Compound & Space group & Method & Volume [Å³/atom] \\
\hline
KBaP & F-43m, No. 216 & LAK & 37.5 \\
TiIrRhIn & I-4m2, No. 119 & r2SCAN & 15.6 \\